Calculated properties

non-crystalline In–Ga–Zn oxide with [In]:[Ga]:[Zn] = 1:3:2, Ga atom (bonded to 4 O; 3.94 Å from the defect) at an O vacancy holding one H (charge -1; as H on metal; the missing O was bonded to 1 In and 2 Ga; nearest metals Ga at 1.8 Å, Ga at 2.0 Å, Ga at 2.8 Å, In at 3.0 Å and Zn at 3.3 Å) by DFT-r2SCAN (remark: such values missed their lab check; a learned potential made the glass; metals trap two of the electrons, and in HSE06 such forms are almost never as stable as charge +1; includes a lasting rearrangement of the glass) -> gallium-71 quadrupolar coupling C_Q 6.6 MHz, EFG asymmetry parameter η 0.44
W substituting for Al at the Σ3 (112)[11̄0] symmetric tilt grain boundary in RhAl with the CsCl structure, solute at the Al site with the most free volume, 1 atom per 0.87 nm² by DFT-r2SCAN (remark: not checked against measurements) -> E_seg relative to a substitutional site in bulk RhAl (negative if bound) -0.91 eV
non-crystalline InGaZnO₄ formed by cooling at 3 kelvin per picosecond, Zn atom (neighbours O at 1.90, 1.93 and 2.04 Å; H at 1.71 Å; nearest metal Zn at 2.79 Å; 1.71 Å from the defect) at interstitial H (charge 0; as H on metal; nearest metals Zn at 1.7 Å, Zn at 1.7 Å, Ga at 2.8 Å, In at 3.1 Å and In at 3.2 Å) by DFT-r2SCAN (remark: a learned potential made the glass; the structure isn't a minimum in HSE06; this form is never the stable one in HSE06) -> s contribution to the local spin moment in the PAW sphere 0.001 electrons, atomic p spin population (PAW sphere) 0.021 electrons, d-projected spin population within the atomic PAW sphere 0.039 electrons
fluorinated monoclinic ZrO2(-111), with 18.0 F per nm², ligand transfer F* + HCl → Cl* + HF, which hands Cl to a top Zr atom (originally bonded to 5 F and 3 O), 1.33 nm² cell by HSE06-D3(BJ)//r²SCAN+rVV10 (remark: not checked against measurements; the starting site has a lower form; the surface is metastable, as it has a lower form) -> energy of adsorption before the reaction step (negative if bound) -0.39 eV